Computed values

Within r²SCAN+rVV10, Si(nPr)Cl3 adsorbed on bare α-MoO3(010) (molecularly adsorbed at 0.77 per nm²) is found to have a shortest nonbonded distance from Si of the adsorbed species to O of the substrate surface of 3.20 Å and a largest change in silicon-chlorine bond length on adsorption of 0.010 Å.
SiH2Cl2 on trimethylsilylated α-cristobalite SiO2(101) (2.4 OSiMe3 and 2.4 OH per nm²) (molecularly adsorbed at 0.61 per nm²) was studied in r²SCAN+rVV10 (remark: distant slab atoms move, so it may depend on the cell's size; one of several forms of this termination), where its shortest nonbonded distance from Si of the adsorbed species to O of the substrate surface equals 2.98 Å, its largest change in silicon-chlorine bond length on adsorption equals 0.032 Å and its largest change in silicon-hydrogen bond length on adsorption equals -0.012 Å.